First-principles data

[DFT (r2SCAN)] orthorhombic PdZn₅ (Cmmm, #65): field gradient Vzz (Pd) = -0.92 ×10²¹ V/m², field gradient's asymmetry (Pd) = 0.13, quadrupole coupling size (Pd) = 14.6 MHz, highest NQR line (Pd) = 4.38 MHz
[DFT (r2SCAN)] tetragonal SrGaAl₃ (I4mm, #107): quadrupole coupling size (Ga) = 3.44 MHz, highest NQR line (Ga) = 1.72 MHz
[r2SCAN+rVV10] monoclinic C₄O₈N₈Cl₄ (P2₁/c, #14): distance to the next valence band = 0.00 eV
[DFT (r2SCAN)] tetragonal SrAu₉Al₂ (I4₁/amd, #141): mean interband ε2 from 800 to 2500 nm = 55
[DFT (r2SCAN)] NiRuGaAl (Pmmm): field gradient Vzz (Ni) = 0.70 ×10²¹ V/m², field gradient's asymmetry (Ni) = 0.65, quadrupole coupling size (Ni) = 2.75 MHz, highest NQR line (Ni) = 1.47 MHz, field gradient Vzz (Ru) = 1.44 ×10²¹ V/m², field gradient's asymmetry (Ru) = 0.38
[r2SCAN+rVV10] orthorhombic CuInZrTeSe₂ (Cmcm, #63) (remark: elastically unstable): elastic constant (C11) = 92.8 GPa, elastic constant (C12) = 18.1 GPa, elastic constant (C13) = 13.0 GPa, elastic constant (C22) = 36.0 GPa, elastic constant (C23) = 16.2 GPa, elastic constant (C33) = 102 GPa
[DFT (r2SCAN)] monoclinic Rb₄ZnH₆ (Cm, #8): hole mass (at 4° from c) = 2.8 m_e, hole mass (along b) = 4.7 m_e, hole mass (at 4° from the normal to the bc plane) = 7.1 m_e
[DFT (r2SCAN)] trigonal Li₂IrAgH₆ (P3̄m1, #164): electron density of states mass = 1.1 m_e, effective density of conduction states at 300 K = 2.9e+19 per cm³, distance to the next conduction band = 2.09 eV, hole mass = 0.95 m_e, hole density of states mass = 1.6 m_e, effective density of valence states at 300 K = 4.9e+19 per cm³